Computed values

Mg₃Zn₃GeO₈ (space group C2/m) by r²SCAN => mean distance from Mg to its 6 nearest neighbours 2.112 Å, mean distance from Zn to its 6 nearest neighbours 2.123 Å
CaMgFe₄O₆ (space group C2/m) by PBEsol => mean distance from Mg to its 6 nearest neighbours 2.089 Å, mean distance from Ca to its 6 nearest neighbours 2.252 Å